[PBEsol against the same mixture] Ba2NdBiO6 (space group P21/c), compare: mixture: ΔE vs. competing-phase mixture (PBEsol) = -59 meV per atom